Simulation summary

monoclinic Mg₂Pd₂Al (space group C2/c, #15)
functional: r2SCAN
L* (CIELAB colour): 86
color coordinate a*: 0.00
b*: 7
chroma (C*ab): 7

orthorhombic Sr₂Pt₈Ge (space group Amm2, #38)
functional: r2SCAN
bulk elastic modulus: 155 GPa

triclinic C₁₂H₁₆O₂ (space group P-1, #2)
functional: r2SCAN+rVV10
second-order elastic constant C11: 19.3 GPa
second-order elastic constant C12: 9.6 GPa
second-order elastic constant C13: 3.6 GPa
second-order elastic constant C22: 32.0 GPa
second-order elastic constant C23: 2.9 GPa
second-order elastic constant C33: 25.3 GPa

trigonal Hg₃PF₆ (space group P-31m, #162)
functional: r2SCAN
L* (CIELAB colour): 85
color coordinate a*: 0.00
b*: 2
chroma (C*ab): 2

orthorhombic Ba₆Mn₅O₁₆ (space group Cmce, #64)
functional: r2SCAN+U
largest sphere-integrated spin magnetic moment: 2.54 μB
energy difference E_non-AM − EAM between the most stable non-altermagnetic and altermagnetic orders: -0.3 meV per magnetic atom

triclinic C₂H₉NO₆P₂ (space group P-1, #2)
functional: r2SCAN + SOC
energy separation of the spin-split valence bands: 0.00 meV
spin-splitting parameter α of the valence band: 0.00 eV Å
magnitude of the conduction-band spin splitting: 0.00 meV
spin-splitting parameter α of the conduction band: 0.00 eV Å

monoclinic MgAg₂Ga₈ (space group C2/m, #12)
functional: r2SCAN
ε′(633 nm): -18
imaginary part of the dielectric function at 633 nm: 26

rhombohedral ScMg₃Rh₄ (space group R-3m, #166)
functional: r2SCAN
remark: metallic, and in good metals electrons carry most of the heat
K/μ: 2.04
vl: 5.53 km/s
transverse elastic wave velocity vt: 3.01 km/s
mean acoustic wave velocity: 3.36 km/s
Debye temperature: 404 K
minimum lattice contribution to the thermal conductivity: 1.0 W/mK

triclinic CsPO₂S (space group P-1, #2)
functional: r2SCAN+rVV10
second-order elastic constant C24: 3.0 GPa
second-order elastic constant C25: -1.8 GPa
second-order elastic constant C26: -3.4 GPa
second-order elastic constant C34: -1.5 GPa
second-order elastic constant C35: 3.8 GPa
second-order elastic constant C36: -0.2 GPa

tetragonal Y₄Ni₃Al₁₆ (space group P4/mmm, #123)
functional: r2SCAN
Y-site Vzz: -2.51 ×10²¹ V/m²
Y quadrupolar asymmetry parameter ηQ: 0.98

cubic YMgAgAl (space group F-43m, #216)
functional: r2SCAN
average partial charge on yttrium by Bader partitioning: 1.46 e
average partial charge on magnesium by Bader partitioning: 1.52 e
average partial charge on silver by Bader partitioning: -1.50 e
average partial charge on aluminum by Bader partitioning: -1.48 e

C10H10Br2Cl4CoN2 (space group P-1)
functional: r2SCAN+rVV10
hole effective mass along a: 28 m_0